First-principles data

| formula | method | remark | log10 of the backward rate constant in s⁻¹ (300 °C, per site at unit coverages) | log10 of the reaction probability per collision from the gas (300 °C) |
|---|---|---|---|---|
| SiF2I2* -> SiF2I* + I* on PtSi(011) with Si termination, in the b < a < c setting | harmonic transition-state theory on RPBE//rev-vdW-DF2 | the barrier may be too low, as DFT didn't follow the whole path | -2.7 | -9.1 |
| the reaction Co(CH2CHCH2)(CO)3* → Co(CO)3* + CH2CHCH2* on Si-terminated CoSi2(111) | harmonic transition-state theory on RPBE//rev-vdW-DF2 | DFT didn't follow the whole path | -5.6 | -17.0 |